Computed values

1. Pd2W4O11Te2 in I4/mmm: r²SCAN volume 16.3 Å³/atom
2. ordered LiHf0.5Ti0.5Al2 in P4/mmm: r²SCAN magnetic moment 0.00 μB/atom
3. BaAlSi in P2_13: r²SCAN density 3.79 g/cm³, cohesive energy 3.80 eV/atom, states at Fermi level 0.183 per eV per atom
4. ordered CdSiSb0.5As1.5 in C2: r²SCAN+rVV10 bulk modulus 65 GPa